DFT results

| Compound | Space group | System | Functional | Remark | Result | experimental value |
|---|---|---|---|---|---|---|
| Cs3NaCl4 | Pm-3m | - | PBEsol | - | bulk modulus 16 GPa | - |
| BeZn2S2Se | P3m1 | biaxially strained by +1.5% in the (0001) plane | PET-OMat-S (machine-learned potential) | - | volume 19.8 Å³ per atom | - |
| rutile GeO2 | - | biaxially strained by +0.5% in the (001) plane | HSE06@PBE | - | computed smallest direct gap 3.354 eV | unstrained GeO2 (rutile, P42/mnm): band gap 4.68 eV |
| anatase HfO2 | - | - | PBEsol | doubtful | Poisson's ratio (Hill average) 0.383; longitudinal speed of sound in a polycrystal 5.580 km/s | HfO2 (phase not stated): Poisson's ratio 0.25 (bulk value) |
| BaMg4 | I4/mmm | - | MACE-MPA-0 (machine-learned potential) | - | bulk modulus 23 GPa | - |
| MgZnO2 | P-6m2 | - | PET-MAD-S 1.6 (machine-learned potential) | - | volume 11.1 Å³ per atom | - |
| MgZnSe2 | P3m1 | - | LDA | - | hole mass (harmonic mean over directions) 0.326 m_e | - |
| AgPd3 | Pm-3m | - | PBEsol | - | density of states within about 0.4 eV of the Fermi level 0.928 states/eV per atom; shear modulus (Hill average) 57.50 GPa; Young's modulus (Hill average) 155.9 GPa; highest zone-centre vibration of the computed cell 219.9 cm⁻¹; Poisson's ratio (Hill average) 0.356; longitudinal speed of sound in a polycrystal 4.660 km/s | - |